| Crystal | Space group | Case | Method | Result | expt. |
|---|---|---|---|---|---|
| WMo<sub>5</sub> | Cmmm | - | r2SCAN meta-GGA | mass per unit volume 11.71 g/cc; E<sub>hull</sub> (compound itself excluded from the hull) 5 meV atom⁻¹; crystal binding energy relative to isolated atoms 6.01 eV/atom; total density of states (TDOS) at E<sub>F</sub> 0.52 per eV per atom | - |
| Sn(PO<sub>4</sub>)F | Pnma | - | HSE06 hybrid DFT | theoretical E<sub>gap</sub> 4.96 eV | - |
| Sc<sub>3</sub>SbTe<sub>3</sub> | I4<sub>1</sub>32 | - | r2SCAN+rVV10 | mass per unit volume 5.34 g/cc; E<sub>hull</sub> (compound itself excluded from the hull) 8 meV atom⁻¹; crystal binding energy relative to isolated atoms 4.62 eV/atom; total density of states (TDOS) at E<sub>F</sub> 0.06 per eV per atom | - |
| Mg<sub>3</sub>HgTe<sub>4</sub> | P-43m | temperature: 300 | DFT (PBEsol) | κ<sub>L</sub> along the c axis at 300 K from the phonon BTE with PBEsol 2.20 W/(m K) | - |
| Y<sub>4</sub>MgCu | F-43m | - | r2SCAN meta-GGA | mass per unit volume 4.43 g/cc; E<sub>hull</sub> (compound itself excluded from the hull) 7 meV atom⁻¹; crystal binding energy relative to isolated atoms 3.79 eV/atom; total density of states (TDOS) at E<sub>F</sub> 1.03 per eV per atom | - |
| magnesium telluride (MgTe) | F-43m | - | DD-RSH-CAM with spin-orbit coupling | theoretical lowest direct band-to-band transition energy minus band gap in DD-RSH-CAM 0.00 eV | - |
| Zr<sub>2</sub>Se<sub>3</sub>S | Pm | (001) face | r2SCAN+rVV10 | surface formation energy 0.16 J/m² | - |
| AgGaSeS | Cc | - | AMSET without the carriers' screening of phonons (r2SCAN's bands fitted to HSE06's, with spin-orbit coupling) | μ<sub>n</sub> at 600 K from AMSET 130 cm² V⁻¹ s⁻¹; maximum n-type power factor at 600 K (AMSET) 4.7 μW/(cm K²); Seebeck coefficient calculated with AMSET at 600 K and an electron concentration of 10¹⁹ cm⁻³ -170 μV/K; maximum n-type thermoelectric figure of merit at 600 K for an assumed κ<sub>L</sub> 0.23; electron mobility μ<sub>e</sub> at 600 K along the second-highest-mobility axis (AMSET) 125 cm² V⁻¹ s⁻¹; polar optical phonon scattering rate of electrons in the pure crystal at 600 K 71.7 per ps | - |
| Hf<sub>3</sub>GeO<sub>8</sub> | P-43m | - | r2SCAN meta-GGA | κ<sub>ph</sub>,a (300 K, r2SCAN BTE) 6.83 W/(m K); κ<sub>lat</sub>,b (300 K, BTE, r2SCAN) 6.83 W/(m K); lattice thermal conductivity along [001] at 300 K obtained by solving the BTE with r2SCAN force constants 6.83 W/(m K); phonon mean free path at which the normalized cumulative κ<sub>L</sub> reaches 0.5 (BTE with r2SCAN, T = 300 K) 38.3 nm; isotropic average of the lattice thermal conductivity tensor at 300 K without isotopic disorder (phonon Boltzmann equation, r2SCAN meta-GGA) 6.85 W/(m K); four-phonon (4ph) share of scattering among the phonons responsible for heat transport at 300 K from the Peierls–Boltzmann equation in r2SCAN 5.1 % | - |
| NaWO<sub>3</sub> | Pm-3m | - | r2SCAN meta-GGA | polarised reflectance contrast ΔR at 633 nm 0 points; ⟨ε<sub>2</sub>^inter⟩ (λ = 800–2500 nm) 0.8; average C<sub>abs</sub>/V of a small sphere in water (λ = 700–1350 nm) 4.6 μm² per μm³; average C<sub>abs</sub>/V of a small sphere in water (λ = 400–700 nm) 54.8 μm² per μm³ | - |
| Ag<sub>2</sub>GeSeS<sub>2</sub> | Cmc2<sub>1</sub> | - | HSE06 hybrid DFT | theoretical min. direct gap 1.45 eV | - |
| La<sub>2</sub>SbO | P4/nmm | - | r2SCAN+rVV10 | magnetic moment 0.00 μ_B/atom | - |
| Tb2RhIr | Fm-3m | - | r2SCAN meta-GGA | modulus of rigidity 35 GPa; E 97 GPa | - |
| LuGa3 | Pm-3m | - | r2SCAN meta-GGA | mass per unit volume 8.84 g/cc; E<sub>hull</sub> (compound itself excluded from the hull) -25 meV atom⁻¹; crystal binding energy relative to isolated atoms 3.71 eV/atom; total density of states (TDOS) at E<sub>F</sub> 0.41 per eV per atom | - |
| Bi<sub>3</sub>O<sub>3</sub>Se | R-3 | - | r2SCAN meta-GGA | mass per unit volume 8.50 g/cc; E<sub>hull</sub> (compound itself excluded from the hull) 137 meV atom⁻¹; crystal binding energy relative to isolated atoms 3.47 eV/atom; total density of states (TDOS) at E<sub>F</sub> 0.25 per eV per atom | - |
| titanium diantimonide (TiSb<sub>2</sub>) | I4/mcm | - | r2SCAN meta-GGA | hyperbolic bandwidth 0.00 eV; CIELAB chroma 3; CIE 1976 lightness (L*) 79; redness (a*) 3; b* 0.0; minimum plasma frequency over polarization directions 1.58 eV | - |
| ferroelectric lithium tantalate | - | temperature: 300 | HSE06 hybrid DFT | maximum directional lattice thermal conductivity κ<sub>lat</sub> at T = 300 K (BTE with HSE06 force constants) 7.25 W/(m K); isotopically pure mean κ<sub>L</sub> at 300 K (HSE06, BTE) 5.97 W/(m K); four-phonon scattering fraction for heat-carrying phonons at 300 K (BTE, HSE06) 8.0 %; MFP below which phonons contribute 50% of κ<sub>lat</sub> at 300 K (HSE06, BTE) 17.3 nm; HSE06 lattice thermal conductivity in the a direction at 300 K from the phonon BTE 5.31 W/(m K); BTE-calculated LTC along the b axis at 300 K using HSE06 5.31 W/(m K) | thermal conductivity = 4.2 W/(m K) (single crystal) |
| Th<sub>5</sub>BS<sub>4</sub> | I4/m | (001) face | r2SCAN meta-GGA | WF 2.44 eV | - |
| AlGeO<sub>3</sub> | P-31m | - | an optimally tuned hybrid (PBE-based) | tuned short-range Hartree–Fock exchange fraction 31.3 %; WF spread Ω for the orbital used to tune the hybrid 0.85 Å² | - |
| Sr<sub>2</sub>Si<sub>3</sub> | Cmcm | (131) face | r2SCAN meta-GGA | WF 3.20 eV | - |
| SrRu<sub>2</sub>Zn<sub>2</sub>B | P4/mmm | - | r2SCAN, with independent particles | film k at 248 nm 1.44; optical constant n of the film at a wavelength of 248 nm 1.62 | - |
| CdAl<sub>4</sub>O<sub>7</sub> | C2/c | - | r2SCAN meta-GGA | mass per unit volume 3.78 g/cc; E<sub>hull</sub> (compound itself excluded from the hull) 20 meV atom⁻¹; crystal binding energy relative to isolated atoms 5.89 eV/atom | - |
| BiZn2O2(PO4) | Pnma | - | r2SCAN+rVV10 | maximum acousto-optical figure of merit n⁶p²/(ρv³) for longitudinal sound waves 1.78 10⁻¹⁵ s³/kg; Brillouin figure (n⁷p²/ρv)_max 78.0 10⁻⁹ m² s/kg; pressure dependence of the mean index of refraction d⟨n⟩/dP 2.26 10⁻³ per GPa; largest stress-optical coefficient 4.94 per TPa | - |
| BaSrNb<sub>2</sub>O<sub>6</sub> | P4/mmm | element: O | r2SCAN meta-GGA | average O 1s screening shift 0.64 eV | - |